We ran LDA on tetragonal PrFe2GaSb in I4mm (remark: doubtful) and found that its formation energy is -0.36 eV per atom.
When monoclinic Sc2AlB5N8 in Cm is calculated with PET-OMat-S (machine-learned potential), the formation energy is -1.00 eV per atom.
When Nb2W3 in Fmmm is calculated with GGA-PBE, the formation energy is -0.05 eV per atom.
We ran PET-OMat-S (machine-learned potential) on orthorhombic TaNbW2Se8 in Pmm2 (remark: doubtful: it includes the strain energy of another functional's geometry) and found that its formation energy is -0.66 eV per atom.
When monoclinic SnPtSSe3 in C2/m is calculated with rev-vdW-DF2, the formation energy is -0.39 eV per atom.
When triclinic Al5InAs3P3 in P1 is calculated with SCAN (remark: doubtful: it includes the strain energy of another functional's geometry), the formation energy is -0.62 eV per atom.
When hexagonal LaY in P63/mmc is calculated with GGA-PBEsol (remark: doubtful: it includes the strain energy of another functional's geometry), the formation energy is 0.04 eV per atom.
When triclinic Fe4Pt4NiPd3 in P1 is calculated with r²SCAN (remark: doubtful: it includes the strain energy of another functional's geometry), the formation energy is -0.20 eV per atom.
We ran PET-MAD-S 1.6+D3(BJ) (machine-learned potential) on monoclinic Sb4Se3STe2 in Pm and found that its formation energy is -0.20 eV per atom.
We ran SevenNet-0 (machine-learned potential) on orthorhombic Pt3ZnS5O in Amm2 and found that its formation energy is -0.34 eV per atom.
We ran LDA on a sheet of BiSbTe3 in C2/m (1 layer) (remark: doubtful: it includes the strain energy of another functional's geometry) and found that its formation energy is -0.09 eV per atom.
When ScInAlN3 in Cc is calculated with PET-OMAD-S (machine-learned potential), the formation energy is -1.08 eV per atom.